B₂NP (space group No. 115) by PBEsol → lowest optical phonon at the zone centre (negative if imaginary) 400.6 cm⁻¹, mean lattice thermal conductivity at 300 K 120.6 W/(m K), lattice thermal conductivity across the c axis at 300 K 122.5 W/(m K), lattice thermal conductivity along the c axis at 300 K 116.7 W/(m K), mean lattice thermal conductivity at 300 K with a single isotope of each element 127.7 W/(m K)
NiLaGe₂Si (space group No. 107) by MACE-MPA-0 (machine-learned potential) → elastic constant C44 61.83 GPa, Poisson's ratio (Hill average) 0.277, longitudinal speed of sound in a polycrystal 4.980 km/s, transverse speed of sound in a polycrystal 2.766 km/s, elastic Debye temperature 346.5 K
SiBr₄ (space group No. 121), at 4 GPa by r2SCAN+rVV10 → calculated band gap 4.10 eV
SnSrBaO₄ (space group No. 63) by r2SCAN → formation energy -2.61 eV per atom
Zn₅CdMgSe₇ (space group No. 160) by HSE06 (remark: doubtful: it includes the strain energy of another functional's geometry) → formation energy -0.92 eV per atom
Sc₂LaNS₂ (space group No. 164) by HISS (remark: without LO-TO splitting) → highest zone-center phonon 446 cm⁻¹
Hg₃CdS₃Te (space group No. 160) by PBEsol → bulk modulus 54 GPa
ZnNaKTe₂ (space group No. 119) by WC (remark: without LO-TO splitting) → highest zone-center phonon 239 cm⁻¹
GaRh₂Mn (space group No. 225) by r2SCAN → lattice constant a 6.020 Å, density 10.06 g/cm³, mean distance to the nearest neighbour 2.607 Å, shortest distance from Mn to its first shell of neighbours 2.607 Å, longest distance from Mn to its first shell of neighbours 2.607 Å
CuAgSr₂As₂ (space group No. 187) by PBEsol (remark: without LO-TO splitting) → highest zone-center phonon 213 cm⁻¹
Al₂CaGe₂O₈ (space group No. 147) by WC (remark: doubtful: it includes the strain energy of another functional's geometry) → formation energy -2.44 eV per atom
W₃Te₄S₂ (space group No. 1) by rev-vdW-DF2 (remark: doubtful: it includes the strain energy of another functional's geometry) → formation energy -0.33 eV per atom
SnCu₂Cl₆ (space group No. 146), -3% biaxial strain in the (0001) plane by HSE06+D3(BJ) (remark: without LO-TO splitting) → highest zone-center phonon 324 cm⁻¹
NaICl₂ (space group No. 194) by PBEsol → formation energy -1.09 eV per atom
LiBiS2 (space group R-3m), -1.5% biaxial strain in the (0001) plane by DD-r2SCANH → calculated smallest direct gap 2.308 eV
RhLa₂ (space group No. 166), -0.8% biaxial strain in the (0001) plane by HSE06 → lowest optical phonon at the zone centre (negative if imaginary) 68.05 cm⁻¹